Computed values

Q: What does PBEsol ΔSCF on r2SCAN+rVV10 geometries give for a surface Hf atom (bonded to 4 O and 2 F, and to F of the adsorbate; 1.0 Å below the adsorbate-free surface's top heavy atom) beside reacted MoF6 (split into F5Mo (on Hf and O) and F (on Hf)) on fluorinated monoclinic HfO2(001), with 7.6 bridging F per nm² (coverage 0.95 per nm²) (remark: its lab check passed, but had no case like this; one of several forms of this termination; the surface is metastable, as it has a lower form; other products may be lower; less sure for a transition metal in a compound)?
A: The core-level Hf 4f7/2 binding-energy shift (relative to the substrate's own line) is 0.17 eV.

Q: What does HSE06 ΔSCF on r2SCAN+rVV10 geometries give for a Hf atom (in C8H19HfN2O2; bonded to 2 N and 2 O, and to 2 O of the surface) of the adsorbed product of the step O-Hf(NEtMe)3* + AcOH → O-Hf(NEtMe)2(OAc)* + HNEtMe (earlier: Hf(NEtMe)4 binds at O-H and loses NEtMe as HNEtMe) on (101) face of alpha-cristobalite SiO$_{2}$ carrying 4.9 hydroxyls per square nanometre as single silanols (adsorbed at a surface density of 0.61 × 10¹⁴ per cm²) (remark: not checked against measurements; the product may have lower forms; less sure for a transition metal in a compound)?
A: The core-level Hf 4f7/2 binding-energy shift (relative to Hf bonded to 4 N in gaseous Hf(NEtMe)4) is 1.01 eV.

Task: estimate the RPBE ΔSCF on r2SCAN+rVV10 geometries result for a Hf atom (in C9H24HfN3; bonded to 3 N, and to 2 O of the surface) of reacted Hf(NEtMe)4 (split into C9H24HfN3 (on Mo and O) and C3H8N (on Mo)) on O-covered Mo(110) (0.50 ML, threefold sites, 2×1) (adsorbed at a surface density of 0.55 × 10¹⁴ per cm²) (remark: not checked against measurements; other products may be lower; less sure for a transition metal in a compound).
Answer: core-level Hf 4f7/2 binding-energy shift (relative to Hf bonded to 4 N in gaseous Hf(NEtMe)4, after adding the adsorbate-free surface's work function) 0.43 eV